Calculated properties

| compound | symmetry | system | theory | remark | result |
|---|---|---|---|---|---|
| Mg$_{4}$Rh$_{7}$P$_{6}$ | Im$\bar{3}$m | r2SCAN structure | LAK + Boltzmann transport with a constant relaxation time | the same calculation in r2SCAN missed its lab check on Hall coefficients for a constant mean free path | ordinary Hall coefficient R$_{0}$ in the weak-field limit at 295 K (negative for electron-like carriers) 11.3 ×10⁻¹⁰ m³/C |
| Ca$_{2}$Pt$_{2}$In | C2/c | r2SCAN structure, axes b < c < a | r2SCAN + Boltzmann transport with a constant mean free path | this method missed its lab check; the mean Hall coefficient's sign depends on the scattering that is assumed; the bands' parts of the mean Hall coefficient nearly cancel, so unequal scattering could change even its sign | ordinary Hall coefficient R$_{0}$ in the weak-field limit at 295 K, averaged over directions (negative for electron-like carriers) 2.98 ×10⁻¹⁰ m³/C |
| Os$_{2}$Al$_{3}$ | I4/mmm | r2SCAN structure | PBEsol + Boltzmann transport with a constant mean free path | the same calculation in r2SCAN missed its lab check; so anisotropic that a polycrystal's value can lie far from the mean | ordinary Hall coefficient R$_{0}$ at 295 K in a weak field parallel to a (negative for electron-like carriers) 2.19 ×10⁻¹⁰ m³/C; low-field ordinary Hall coefficient R$_{H}$ at 295 K for B ∥ c 4.97 ×10⁻¹⁰ m³/C; ordinary Hall coefficient R$_{0}$ in the weak-field limit at 295 K, averaged over directions (negative for electron-like carriers) 3.12 ×10⁻¹⁰ m³/C |
| ScOs3B4 | Cmcm | r2SCAN structure, axes a < c < b | HSE06 + Boltzmann transport with a constant mean free path | the same calculation in r2SCAN missed its lab check; the mean Hall coefficient's sign depends on the scattering that is assumed; so anisotropic that a polycrystal's value can lie far from the mean; numerically unsure, as it hardly conducts in one direction | ordinary Hall coefficient R$_{0}$ at 295 K in a weak field parallel to a (negative for electron-like carriers) 9.04 ×10⁻¹⁰ m³/C; normal Hall coefficient at 295 K (low field along b, negative for n-type conduction) -3.69 ×10⁻¹⁰ m³/C; low-field ordinary Hall coefficient R$_{H}$ at 295 K for B ∥ c -0.527 ×10⁻¹⁰ m³/C; ordinary Hall coefficient R$_{0}$ in the weak-field limit at 295 K, averaged over directions (negative for electron-like carriers) 1.61 ×10⁻¹⁰ m³/C |
| Mo3B2 | P4/mbm | r2SCAN structure | r2SCAN+SOC + Boltzmann transport with a constant relaxation time | the same calculation in r2SCAN missed its lab check on Hall coefficients for a constant mean free path | ordinary Hall coefficient R$_{0}$ at 295 K in a weak field parallel to a (negative for electron-like carriers) -1.31 ×10⁻¹⁰ m³/C; low-field ordinary Hall coefficient R$_{H}$ at 295 K for B ∥ c -2.38 ×10⁻¹⁰ m³/C; ordinary Hall coefficient R$_{0}$ in the weak-field limit at 295 K, averaged over directions (negative for electron-like carriers) -1.66 ×10⁻¹⁰ m³/C |
| ZrIrSn | P-62m | r2SCAN structure | HSE06 + Boltzmann transport with a constant relaxation time | the same calculation in r2SCAN missed its lab check on Hall coefficients for a constant mean free path; so anisotropic that a polycrystal's value can lie far from the mean; numerically unsure, as it hardly conducts in one direction | ordinary Hall coefficient R$_{0}$ at 295 K in a weak field parallel to a (negative for electron-like carriers) 11.6 ×10⁻¹⁰ m³/C; low-field ordinary Hall coefficient R$_{H}$ at 295 K for B ∥ c 68.1 ×10⁻¹⁰ m³/C; ordinary Hall coefficient R$_{0}$ in the weak-field limit at 295 K, averaged over directions (negative for electron-like carriers) 30.5 ×10⁻¹⁰ m³/C |
| Pt$_{2}$CuAl | P4/mmm | r2SCAN structure | PBEsol + Boltzmann transport with a constant mean free path | the same calculation in r2SCAN missed its lab check | ordinary Hall coefficient R$_{0}$ at 295 K in a weak field parallel to a (negative for electron-like carriers) 3.98 ×10⁻¹⁰ m³/C; low-field ordinary Hall coefficient R$_{H}$ at 295 K for B ∥ c 10.3 ×10⁻¹⁰ m³/C; ordinary Hall coefficient R$_{0}$ in the weak-field limit at 295 K, averaged over directions (negative for electron-like carriers) 6.08 ×10⁻¹⁰ m³/C |
| Li3Pd | Fm-3m | - | RPBE + Boltzmann transport with electron-phonon scattering | the same calculation in r2SCAN missed its lab check on Hall coefficients for a constant mean free path | ordinary Hall coefficient R$_{0}$ in the weak-field limit at 295 K (negative for electron-like carriers) 0.774 ×10⁻¹⁰ m³/C; lattice-scattering-limited Hall mobility at 295 K 7.4 cm2/V·s |
| KCu$_{4}$S$_{3}$ | P4/mmm | r2SCAN structure | HSE06 + Boltzmann transport with a constant relaxation time | the same calculation in r2SCAN missed its lab check on Hall coefficients for a constant mean free path; so anisotropic that a polycrystal's value can lie far from the mean | ordinary Hall coefficient R$_{0}$ at 295 K in a weak field parallel to a (negative for electron-like carriers) 9.66 ×10⁻¹⁰ m³/C; low-field ordinary Hall coefficient R$_{H}$ at 295 K for B ∥ c 4.55 ×10⁻¹⁰ m³/C; ordinary Hall coefficient R$_{0}$ in the weak-field limit at 295 K, averaged over directions (negative for electron-like carriers) 7.96 ×10⁻¹⁰ m³/C |
| LaRh$_{2}$B$_{2}$C | I4/mmm | r2SCAN structure | PBEsol + Boltzmann transport with a constant mean free path | the same calculation in r2SCAN missed its lab check | ordinary Hall coefficient R$_{0}$ at 295 K in a weak field parallel to a (negative for electron-like carriers) 1.83 ×10⁻¹⁰ m³/C; low-field ordinary Hall coefficient R$_{H}$ at 295 K for B ∥ c 2.86 ×10⁻¹⁰ m³/C; ordinary Hall coefficient R$_{0}$ in the weak-field limit at 295 K, averaged over directions (negative for electron-like carriers) 2.17 ×10⁻¹⁰ m³/C |
| CuAl2-type Cr$_{2}$B | - | r2SCAN structure | PBEsol + Boltzmann transport with a constant mean free path | the same calculation in r2SCAN missed its lab check; the lattice has imaginary phonons at 295 K in one or more functionals; a component's sign depends on the scattering that is assumed; so anisotropic that a polycrystal's value can lie far from the mean | ordinary Hall coefficient R$_{0}$ at 295 K in a weak field parallel to a (negative for electron-like carriers) -1.41 ×10⁻¹⁰ m³/C; low-field ordinary Hall coefficient R$_{H}$ at 295 K for B ∥ c 0.204 ×10⁻¹⁰ m³/C; ordinary Hall coefficient R$_{0}$ in the weak-field limit at 295 K, averaged over directions (negative for electron-like carriers) -0.873 ×10⁻¹⁰ m³/C |
| Lu$_{3}$Cu$_{3}$Ga$_{8}$ | Immm | r2SCAN structure, axes a < b < c | PBEsol + Boltzmann transport with a constant mean free path | the same calculation in r2SCAN missed its lab check; the mean Hall coefficient's sign depends on the scattering that is assumed | ordinary Hall coefficient R$_{0}$ at 295 K in a weak field parallel to a (negative for electron-like carriers) -1.99 ×10⁻¹⁰ m³/C; normal Hall coefficient at 295 K (low field along b, negative for n-type conduction) -3.45 ×10⁻¹⁰ m³/C; low-field ordinary Hall coefficient R$_{H}$ at 295 K for B ∥ c 1.65 ×10⁻¹⁰ m³/C; ordinary Hall coefficient R$_{0}$ in the weak-field limit at 295 K, averaged over directions (negative for electron-like carriers) -1.26 ×10⁻¹⁰ m³/C |
| SrRh6As4 | P-6m2 | r2SCAN structure | LAK + Boltzmann transport with a constant relaxation time | the same calculation in r2SCAN missed its lab check on Hall coefficients for a constant mean free path; a component's sign depends on the scattering that is assumed | ordinary Hall coefficient R$_{0}$ at 295 K in a weak field parallel to a (negative for electron-like carriers) -1.75 ×10⁻¹⁰ m³/C; low-field ordinary Hall coefficient R$_{H}$ at 295 K for B ∥ c 0.764 ×10⁻¹⁰ m³/C; ordinary Hall coefficient R$_{0}$ in the weak-field limit at 295 K, averaged over directions (negative for electron-like carriers) -0.912 ×10⁻¹⁰ m³/C |
| CaAuIn$_{2}$ | Cmcm | r2SCAN structure, axes a < c < b | HSE06 + Boltzmann transport with a constant relaxation time | the same calculation in r2SCAN missed its lab check on Hall coefficients for a constant mean free path | ordinary Hall coefficient R$_{0}$ at 295 K in a weak field parallel to a (negative for electron-like carriers) 0.153 ×10⁻¹⁰ m³/C; normal Hall coefficient at 295 K (low field along b, negative for n-type conduction) 4.85 ×10⁻¹⁰ m³/C; low-field ordinary Hall coefficient R$_{H}$ at 295 K for B ∥ c 4.29 ×10⁻¹⁰ m³/C; ordinary Hall coefficient R$_{0}$ in the weak-field limit at 295 K, averaged over directions (negative for electron-like carriers) 3.10 ×10⁻¹⁰ m³/C |
| tetragonal ZrH$_{2}$ | - | r2SCAN structure | r2SCAN + Boltzmann transport with a constant mean free path | this method missed its lab check; the bands' parts of the mean Hall coefficient nearly cancel, so unequal scattering could change even its sign | ordinary Hall coefficient R$_{0}$ at 295 K in a weak field parallel to a (negative for electron-like carriers) -1.27 ×10⁻¹⁰ m³/C; low-field ordinary Hall coefficient R$_{H}$ at 295 K for B ∥ c -9.02 ×10⁻¹⁰ m³/C; ordinary Hall coefficient R$_{0}$ in the weak-field limit at 295 K, averaged over directions (negative for electron-like carriers) -3.85 ×10⁻¹⁰ m³/C |
| bcc Mo | - | - | r2SCAN + Boltzmann transport with electron-phonon scattering | this method missed its lab check on Hall coefficients for a constant mean free path | ordinary Hall coefficient R$_{0}$ in the weak-field limit at 295 K (negative for electron-like carriers) 1.85 ×10⁻¹⁰ m³/C; lattice-scattering-limited Hall mobility at 295 K 35 cm2/V·s |
| YPdZn | Pnma | r2SCAN structure, axes b < a < c | PBEsol + Boltzmann transport with a constant relaxation time | the same calculation in r2SCAN missed its lab check on Hall coefficients for a constant mean free path; so anisotropic that a polycrystal's value can lie far from the mean | ordinary Hall coefficient R$_{0}$ at 295 K in a weak field parallel to a (negative for electron-like carriers) 2.06 ×10⁻¹⁰ m³/C; normal Hall coefficient at 295 K (low field along b, negative for n-type conduction) 4.35 ×10⁻¹⁰ m³/C; low-field ordinary Hall coefficient R$_{H}$ at 295 K for B ∥ c 1.64 ×10⁻¹⁰ m³/C; ordinary Hall coefficient R$_{0}$ in the weak-field limit at 295 K, averaged over directions (negative for electron-like carriers) 2.68 ×10⁻¹⁰ m³/C |
| Ba$_{2}$PdP$_{3}$ | P2$_{1}$/c | r2SCAN structure, axes a < b < c | PBEsol + Boltzmann transport with a constant relaxation time | the same calculation in r2SCAN missed its lab check on Hall coefficients for a constant mean free path; without dispersion, so weakly bound layers or chains may lie too far apart; a component's sign depends on the scattering that is assumed; so anisotropic that a polycrystal's value can lie far from the mean | ordinary Hall coefficient R$_{0}$ in the weak-field limit at 295 K, averaged over directions (negative for electron-like carriers) 13.1 ×10⁻¹⁰ m³/C |
| Ca$_{2}$Pd$_{2}$Ge | Fdd2 | r2SCAN structure, axes c < a < b | PBEsol + Boltzmann transport with a constant relaxation time | the same calculation in r2SCAN missed its lab check on Hall coefficients for a constant mean free path; the mean Hall coefficient's sign depends on the scattering that is assumed; so anisotropic that a polycrystal's value can lie far from the mean | ordinary Hall coefficient R$_{0}$ at 295 K in a weak field parallel to a (negative for electron-like carriers) -6.70 ×10⁻¹⁰ m³/C; normal Hall coefficient at 295 K (low field along b, negative for n-type conduction) 11.9 ×10⁻¹⁰ m³/C; low-field ordinary Hall coefficient R$_{H}$ at 295 K for B ∥ c 16.6 ×10⁻¹⁰ m³/C; ordinary Hall coefficient R$_{0}$ in the weak-field limit at 295 K, averaged over directions (negative for electron-like carriers) 7.26 ×10⁻¹⁰ m³/C |
| Li$_{3}$Pb | Fm$\bar{3}$m | r2SCAN structure | PBEsol + Boltzmann transport with a constant relaxation time | the same calculation in r2SCAN missed its lab check on Hall coefficients for a constant mean free path | ordinary Hall coefficient R$_{0}$ in the weak-field limit at 295 K (negative for electron-like carriers) 2.31 ×10⁻¹⁰ m³/C |
| LaNi$_{2}$Si$_{2}$ | I4/mmm | r2SCAN structure | LAK + Boltzmann transport with a constant mean free path | the same calculation in r2SCAN missed its lab check | ordinary Hall coefficient R$_{0}$ at 295 K in a weak field parallel to a (negative for electron-like carriers) 1.73 ×10⁻¹⁰ m³/C; low-field ordinary Hall coefficient R$_{H}$ at 295 K for B ∥ c -1.20 ×10⁻¹⁰ m³/C; ordinary Hall coefficient R$_{0}$ in the weak-field limit at 295 K, averaged over directions (negative for electron-like carriers) 0.753 ×10⁻¹⁰ m³/C |
| BaZn$_{2}$Si$_{2}$ | I4/mmm | r2SCAN structure | LAK + Boltzmann transport with a constant relaxation time | the same calculation in r2SCAN missed its lab check on Hall coefficients for a constant mean free path; a component's sign depends on the scattering that is assumed | ordinary Hall coefficient R$_{0}$ at 295 K in a weak field parallel to a (negative for electron-like carriers) 6.20 ×10⁻¹⁰ m³/C; low-field ordinary Hall coefficient R$_{H}$ at 295 K for B ∥ c -2.38 ×10⁻¹⁰ m³/C; ordinary Hall coefficient R$_{0}$ in the weak-field limit at 295 K, averaged over directions (negative for electron-like carriers) 3.34 ×10⁻¹⁰ m³/C |
| T2-phase Ta$_{5}$GeB$_{2}$ | - | r2SCAN structure | r2SCAN + Boltzmann transport with a constant mean free path | this method missed its lab check | ordinary Hall coefficient R$_{0}$ at 295 K in a weak field parallel to a (negative for electron-like carriers) 4.53 ×10⁻¹⁰ m³/C; low-field ordinary Hall coefficient R$_{H}$ at 295 K for B ∥ c 4.51 ×10⁻¹⁰ m³/C; ordinary Hall coefficient R$_{0}$ in the weak-field limit at 295 K, averaged over directions (negative for electron-like carriers) 4.52 ×10⁻¹⁰ m³/C |
| Nb4NiSi | P4/mcc | r2SCAN structure | PBEsol + Boltzmann transport with a constant mean free path | the same calculation in r2SCAN missed its lab check; so anisotropic that a polycrystal's value can lie far from the mean | ordinary Hall coefficient R$_{0}$ at 295 K in a weak field parallel to a (negative for electron-like carriers) 1.88 ×10⁻¹⁰ m³/C; low-field ordinary Hall coefficient R$_{H}$ at 295 K for B ∥ c 5.99 ×10⁻¹⁰ m³/C; ordinary Hall coefficient R$_{0}$ in the weak-field limit at 295 K, averaged over directions (negative for electron-like carriers) 3.25 ×10⁻¹⁰ m³/C |